melt-quenched amorphous (SiO2)0.693(B2O3)0.307; r²SCAN with HSE06's shift (remark: a learned potential made the glass); computed Tauc band gap 8.39 eV; index of refraction at 633 nm 1.455
amorphous Si36C27H27O10 at 2.453 g/cm³; r²SCAN+rVV10 (remark: a learned potential made the glass); E-modulus 167 GPa; average bond length d_avg 1.857 Å; energy of formation ΔE_f -0.408 eV/atom; P -0.78 GPa
melt-quenched amorphous (ZnO)0.708(GeO2)0.25(In2O3)0.042; r²SCAN+rVV10 (remark: a learned potential made the glass); mass density (ρ) 5.279 g/cm³; E-modulus 83.1 GPa; mean cationic coordination number ⟨CN⟩ 4.32; average bond length d_avg 1.954 Å; energy of formation ΔE_f -1.65 eV/atom
melt-quenched amorphous Ag23As23S54; r²SCAN with HSE06's shift (remark: a learned potential made the glass); index of refraction at 1550 nm 2.727
melt-quenched amorphous Si0.61Y0.39O1.099N0.471; r²SCAN+rVV10 (remark: a learned potential made the glass); mass density (ρ) 3.823 g/cm³; E-modulus 115 GPa; mean cationic coordination number ⟨CN⟩ 4.97; average bond length d_avg 2.019 Å; energy of formation ΔE_f -2.73 eV/atom
melt-quenched amorphous Si0.7Al0.3O1.023N0.551; r²SCAN with HSE06's shift (remark: a learned potential made the glass); computed Tauc band gap 5.52 eV; index of refraction at 633 nm 1.737
amorphous Al40.5Y36Si23.5 oxide; HSE (remark: a learned potential made the glass); computed energy gap including band tails 5.44 eV
amorphous Al40.5Y36La17Si6.5 oxide; a learned potential; mass density (ρ) 4.445 g/cm³; total atomic number density 72.97 atoms/nm³; mean cationic coordination number 5.519
amorphous Si50Y30Al20 oxynitride with 50% N; r²SCAN (remark: a learned potential made the glass); static dielectric constant ε_0 11.5
amorphous Si41La30Al29 oxide; r²SCAN (remark: a learned potential made the glass); computed energy gap including band tails 4.43 eV
melt-quenched amorphous (Ta2O5)0.537(Bi2O3)0.315(TiO2)0.148; r²SCAN+rVV10 (remark: a learned potential made the glass); mass density (ρ) 7.711 g/cm³; E-modulus 71.9 GPa; mean cationic coordination number ⟨CN⟩ 5.71; average bond length d_avg 2.081 Å; energy of formation ΔE_f -2.60 eV/atom
melt-quenched amorphous Ge27S73; a learned potential; mass density (ρ) 2.264 g/cm³; total atomic number density 31.69 atoms/nm³; mean coordination number ⟨r⟩ 2.547
melt-quenched amorphous Al0.4Si0.3Y0.3O0.741N0.606; r²SCAN+rVV10 (remark: a learned potential made the glass); mass density (ρ) 3.822 g/cm³; E-modulus 149 GPa; mean cationic coordination number ⟨CN⟩ 4.75; average bond length d_avg 2.011 Å; energy of formation ΔE_f -2.46 eV/atom
amorphous Si18S82; a learned potential; mass density (ρ) 1.749 g/cm³; total atomic number density 33.60 atoms/nm³; mean coordination number ⟨r⟩ 2.365
amorphous Si31S43Se26; r²SCAN+rVV10 (remark: a learned potential made the glass); mass density (ρ) 2.437 g/cm³; E-modulus 13.7 GPa; mean coordination 2.62; average bond length d_avg 2.193 Å; energy of formation ΔE_f -0.503 eV/atom
melt-quenched amorphous Ge10Te75Se15; r²SCAN with HSE06's shift (remark: a learned potential made the glass); index of refraction at 1550 nm 4.497
melt-quenched amorphous (SiO2)0.693(Al2O3)0.222(P2O5)0.085; r²SCAN (remark: a learned potential made the glass); static dielectric constant ε_0 4.90
melt-quenched amorphous (SiO2)0.865(B2O3)0.081(CaO)0.054; r²SCAN with HSE06's shift (remark: a learned potential made the glass); computed Tauc band gap 7.27 eV; index of refraction at 633 nm 1.489
amorphous Si50K26P24 oxide; r²SCAN (remark: a learned potential made the glass); static dielectric constant ε_0 4.76
amorphous P10Se50Te40; r²SCAN with HSE06's shift (remark: a learned potential made the glass; this method failed a lab check: Tauc gap, between like materials); computed Tauc band gap 0.876 eV
melt-quenched amorphous As5Se90S5; r²SCAN with HSE06's shift (remark: a learned potential made the glass; this method failed a lab check: Tauc gap, between like materials); computed Tauc band gap 1.43 eV
melt-quenched amorphous In9Ge36As6Se49; r²SCAN with HSE06's shift (remark: a learned potential made the glass); index of refraction at 1550 nm 3.503
melt-quenched amorphous La0.74Zr0.26O1.289N0.227; r²SCAN+rVV10 (remark: a learned potential made the glass); mass density (ρ) 5.974 g/cm³; E-modulus 84.6 GPa; mean cationic coordination number ⟨CN⟩ 6.11; average bond length d_avg 2.388 Å; energy of formation ΔE_f -3.32 eV/atom
amorphous Si55B45 oxynitride with 20% N; r²SCAN (remark: a learned potential made the glass); static dielectric constant ε_0 3.98